First-principles data

compound & space group & system & theory & remark & result \\
\hline
gaseous OsF2⁻ & - & quartet, anion of: osmium difluoride & ωB97X-D3(BJ) & - & Hirshfeld charge of the osmium atom -0.28 e; Hirshfeld charge on each F atom -0.36 e; Hirshfeld spin density on Os 2.73; Hirshfeld atomic spin population of each F 0.13 \\
wurtzite GaN & P63mc & Mg on Ga's site, charge 0, spin 1/2, about C1 symmetry, nucleus: Ga with 4 N at 1.91 to 1.96 Å, 3.8 Å from the atom with the most spin, mean of 2 alike & r2SCAN on HSE06 geometries & may not be the lowest state of this charge; the cell is far too small for this state & nuclear quadrupole coupling constant (NQCC) of gallium-69 -11.1 MHz; Voronoi spin population of the atom 0.000 electrons \\
isolated neutral S–Zr diatomic system & - & lowest-lying state found, unrestricted orbitals & scalar-relativistic ωB97M-V & unlike r2SCAN's & N_α − N_β at R = 1.8 Å 0.00; N_α − N_β at R = 2 Å 0.00 \\
diamond cubic silicon & Fd-3m & nitrogen interstitial (N_i), charge 0, spin 1/2, about Cs symmetry, nucleus: Si with 4 Si at 2.37 to 2.46 Å, 3.29 Å from the atom with the most spin & DD-PBE0 on HSE06 geometries & - & Voronoi spin population of the atom 0.054 electrons \\